| Compound | Symmetry | System | Theory | Remark | Result |
|---|---|---|---|---|---|
| Zr3Pd5 | P4/mmm, no. 123 | - | GGA-PBEsol | - | density of states within about 0.2 eV of the Fermi level 0.519 states/eV per atom; shear modulus (Hill average) 49.44 GPa; Young's modulus (Hill average) 135.0 GPa; elastic constant C11 203.8 GPa; elastic constant C12 171.6 GPa; elastic constant C13 118.0 GPa |
| Cu2Cd2SSe3 | Cmmm, no. 65 | - | r2SCAN-L | - | density of states within about 0.2 eV of the Fermi level 0.503 states/eV per atom |
| Ba2Au6In | Fm-3m | - | GGA-PBEsol | doubtful | density of states within about 0.2 eV of the Fermi level 0.279 states/eV per atom |
| C40 TiSi2 | P6222 | -1% biaxial strain in the (10-10) plane | r²SCAN | - | density of states within about 0.2 eV of the Fermi level 0.364 states/eV per atom; energy relative to the unstrained cell 3.658 meV/atom; mean in-plane stress, positive in tension -4.255 GPa |
| Nb4InGaC2 | P-6m2, no. 187 | - | BLYP | - | density of states within about 0.2 eV of the Fermi level 0.467 states/eV per atom |
| TaMnC | P-62m, no. 189 | - | DFT-LDA | - | density of states within about 0.2 eV of the Fermi level 0.569 states/eV per atom |
| Ru2AgCu4 | R3m | +0.75% biaxial strain in the (0001) plane | GGA-PBEsol | - | density of states within about 0.2 eV of the Fermi level 0.860 states/eV per atom; energy relative to the unstrained cell 1.734 meV/atom; mean in-plane stress, positive in tension 2.989 GPa |
| WGaP | C2 | +4.5% biaxial strain in the (001) plane | WC | - | density of states within about 0.2 eV of the Fermi level 0.332 states/eV per atom |
| BaScB2O6 | R-3, no. 148 | - | DFT-LDA | - | density of states within about 0.2 eV of the Fermi level 0.493 states/eV per atom |
| L12 NbCo3 | - | - | HSE | - | density of states within about 0.2 eV of the Fermi level 0.383 states/eV per atom; mean Fermi velocity 4.769 10⁵ m/s |
| Ni2RhAl3 | P3m1, no. 156 | - | GGA-PBEsol | - | density of states within about 0.2 eV of the Fermi level 0.575 states/eV per atom; shear modulus (Hill average) 70.37 GPa; Young's modulus (Hill average) 183.3 GPa; elastic constant C11 243.8 GPa; elastic constant C12 117.6 GPa; elastic constant C13 83.93 GPa |
| CrIr2 | C2/m, no. 12 | - | BEEF-vdW | - | density of states within about 0.2 eV of the Fermi level 1.009 states/eV per atom |